DFT results

Ag6Zn2Ga3 (R-3m) was studied in r2SCAN meta-GGA, where its L* equals 93, its CIELAB red-green coordinate a* equals 0.00, its CIELAB yellow-blue coordinate b* equals 1 and its chroma C* equals 1. Within r2SCAN meta-GGA, Cu2Na2Si4O11 (P-1) is found to have a m*_DOS (electrons) of 12 m_0, an effective DOS N_c (T = 300 K) of 1.1e+21 per cm³, a ΔE to next CB (same spin) of 2.00 eV, a hole effective mass of 4.8 m_0, a m*_DOS,h of 8.8 m_0 and a 300 K effective density of valence-band states N_V of 6.6e+20 per cm³. V2UTl2S6 (C2/m) was studied in r²SCAN shifted to the HSE06 gap, where its refractive index extrapolated to infinite wavelength equals 3.28, its optical dielectric constant equals 10.8, its refractive index at 589 nm equals 2.95, its static electronic birefringence equals 1.021, its birefringence at 589 nm equals 0.522 and its lowest photon energy with direct absorption coefficient α_dir ≥ 1 μm⁻¹ equals 0.86 eV. Within r2SCAN meta-GGA, CdNa2Si2S6 (Cc) is found to have an average Bader charge of Na of 0.88 e, an average Bader charge of Cd of 0.94 e, an average Bader charge of Si of 2.69 e and an average Bader charge of S of -1.35 e. Within r2SCAN meta-GGA, Nb2AlB6 (P6/mmm) is found to have a 4d orbital population per Nb atom (occupied states) of 4.1, a mean energy of the filled niobium 4d states measured from the Fermi level of -4.19 eV, a 3p orbital population per Al atom (occupied states) of 1.4, a mean energy of the filled aluminum 3p states measured from the Fermi level of -8.79 eV, a 2p orbital population per B atom (occupied states) of 2.6 and a mean energy of the filled boron 2p states measured from the Fermi level of -5.96 eV. Within r2SCAN meta-GGA, Nb4CaO6 (P4/mmm) is found to have an E_form of -2.58 eV atom⁻¹. MnAg2GeTe4 (Pmn2_1) was studied in r²SCAN+rVV10, where its average Bader charge of Ag equals 0.14 e, its average Bader charge of Mn equals 0.96 e, its average Bader charge of Ge equals 0.48 e and its average Bader charge of Te equals -0.43 e. Within r2SCAN meta-GGA, NaGaGe (P63/mmc) is found to have an average electron effective mass of 0.44 m_0. Within r2SCAN meta-GGA, Sn3Ir4La2Sb (P-4m2) is found to have a 5d orbital population per La atom (occupied states) of 2.1, a mean energy of the filled lanthanum 5d states measured from the Fermi level of -2.60 eV, a 4f orbital population per La atom (occupied states) of 0.2, a mean energy of the filled lanthanum 4f states measured from the Fermi level of -1.79 eV, a 5d orbital population per Ir atom (occupied states) of 8.2 and a mean energy of the filled iridium 5d states measured from the Fermi level of -2.72 eV. AuSiF6 (P-1) was studied in r2SCAN meta-GGA, where its 5d orbital population per Au atom (occupied states) equals 9.2, its centre of gravity of the occupied Au 5d states with respect to the top of the valence band equals -1.77 eV, its 3p orbital population per Si atom (occupied states) equals 0.6, its centre of gravity of the occupied Si 3p states with respect to the top of the valence band equals -5.87 eV, its 2p orbital population per F atom (occupied states) equals 5.6 and its centre of gravity of the occupied F 2p states with respect to the top of the valence band equals -3.79 eV. Within r2SCAN meta-GGA, La3Zn4Sn4 (C2/m) is found to have a density of states at the Fermi level of 0.31 per eV per atom. Within r2SCAN meta-GGA, the 121Sb Mössbauer resonance in Ni3Sb2 (Ibam) is found to have a Sb isomer shift δ (vs. InSb) of 0.51 mm/s, a Sb quadrupole coupling constant of -4.06 mm/s, a V_zz at the Sb nucleus of 9.25 ×10²¹ V/m² and a η_Q(Sb) of 0.16. C8H5NO (P2_1/c) was studied in r²SCAN+rVV10, where its average atomic basin volume of carbon from Bader analysis equals 9.9 Å^3, its average atomic basin volume of hydrogen from Bader analysis equals 5.8 Å^3, its average atomic basin volume of oxygen from Bader analysis equals 17.5 Å^3 and its average atomic basin volume of nitrogen from Bader analysis equals 21.2 Å^3. MgVRh2 (Fm-3m) was studied in r2SCAN meta-GGA, where its C_abs/V of a small sphere in water (400–700 nm) equals 11 μm²/μm³ and its C_abs/V of a small sphere in water (700–1350 nm) equals 4.8 μm²/μm³. Al9Pd2La3 (Immm) was studied in r2SCAN meta-GGA, where its NN Pd–Al separation equals 2.56 Å, its shortest Al–Al distance equals 2.68 Å and its NN La–Al separation equals 3.22 Å. Within HSE06 hybrid DFT, AcScGa2O6 (R-3) is found to have a computed bandgap energy of 4.88 eV. Within r2SCAN meta-GGA, CaFeSi2 (P21/m) is found to have a total magnetic moment per atom of 0.00 μ_B/atom. Within r2SCAN meta-GGA, Sn2MnY2 (C2/m) is found to have a magnitude of the spin contribution to the manganese magnetic moment in the presence of SOC of 3.87 μ_B. AlAu4Sr2Ge3 (P-4m2) was studied in r2SCAN meta-GGA, where its Im ε_inter at ħω = 3 eV equals 9.8 and its Im ε_inter at ħω = 5 eV equals 6.4. HoRhGe2 (Immm) was studied in r2SCAN meta-GGA, where its 5d orbital population per Ho atom (occupied states) equals 2.1, its mean energy of the filled holmium 5d states measured from the Fermi level equals -2.80 eV, its 4d orbital population per Rh atom (occupied states) equals 8.4, its mean energy of the filled rhodium 4d states measured from the Fermi level equals -2.99 eV, its 4s orbital population per Ge atom (occupied states) equals 1.4 and its mean energy of the filled germanium 4s states measured from the Fermi level equals -8.93 eV. Within r2SCAN meta-GGA, Pd4ZrSc2Ge4 (Immm) is found to have a density of states at the Fermi level of 0.60 per eV per atom. C12H8CoCuN8O4 (C2/c) was studied in r²SCAN+rVV10, where its band gap pressure coefficient equals -31.6 meV/GPa, its computed volume deformation potential of the band gap a_V equals 0.36 eV, its computed a_V (lowest direct gap) equals 0.35 eV, its d ln M/d ln V equals 0.00 and its inverse volume compressibility equals 11.3 GPa. TiBi (P63/mmc) was studied in r2SCAN meta-GGA, where its unscreened plasma frequency equals 1.50 eV, its Fermi-surface rms average of v_F equals 1.72 ×10⁵ m/s, its λ × ρ_0 equals 41.5 ×10⁻¹⁶ Ω m², its ħω_p,min equals 1.29 eV, its maximum plasma frequency equals 1.85 eV and its figure of merit ρλ along the optimal transport axis equals 28.2 ×10⁻¹⁶ Ω m². TcRb2CsBr8 (P2/m) was studied in r²SCAN+rVV10, where its 4p orbital population per Br atom (occupied states) equals 5.4 and its mean energy of the filled bromine 4p states measured from the Fermi level equals -2.45 eV. The 119Sn Mössbauer resonance in SnAl2Pd7 (I4/mmm) was studied in r2SCAN meta-GGA, where its isomeric shift of Sn referred to CaSnO3 or SnO2 equals 1.60 mm/s, its Sn Mössbauer ΔE_Q equals 0.22 mm/s, its V_zz at the Sn nucleus equals -2.60 ×10²¹ V/m² and its η_Q(Sn) equals 0.00. CoCs2O3 (Cmce) was studied in r²SCAN+U shifted to the HSE06 gap, where its refractive index extrapolated to infinite wavelength equals 1.93, its optical dielectric constant equals 3.72, its refractive index at 589 nm equals 2.04, its static electronic birefringence equals 0.021, its birefringence at 589 nm equals 0.022 and its Abbe number V_d equals 9.2. Within r²SCAN+rVV10, C24H16Cl2Cu2N2O2 (P-1) is found to have a band gap pressure coefficient of 29.4 meV/GPa, a computed volume deformation potential of the band gap a_V of -0.53 eV, a computed a_V (lowest direct gap) of -0.23 eV and an inverse volume compressibility of 18.0 GPa. Within r2SCAN meta-GGA, NpOs2Si2 (I4/mmm) is found to have a computed band gap with SOC of 0.00 eV. Within r2SCAN meta-GGA, Al3Pd12Hf (P4/mmm) is found to have a real permittivity ε′ at 633 nm of 5.3 and an imaginary part of the dielectric function at 633 nm of 36. Within r2SCAN meta-GGA, Ba5Au (Cm) is found to have a 5p orbital population per Ba atom (occupied states) of 6.0, a mean energy of the filled barium 5p states measured from the Fermi level of -14.66 eV, a 5d orbital population per Au atom (occupied states) of 9.8 and a mean energy of the filled gold 5d states measured from the Fermi level of -4.63 eV. Within r2SCAN meta-GGA, AuNbHf2 (P4/mmm) (remark: metallic, and in good metals electrons carry most of the heat) is found to have a bulk modulus divided by modulus of rigidity of 3.94, a v_l of 3.74 km/s, a speed of sound (transverse waves) of 1.63 km/s, a Debye velocity of 1.84 km/s, a θ_D of 203 K and an amorphous limit of the lattice thermal conductivity of 0.54 W/(m K). Within r2SCAN meta-GGA, Ca3Ge5 (Cmcm) is found to have a shortest Ge–Ge distance of 2.60 Å and a NN Ca–Ge separation of 2.98 Å.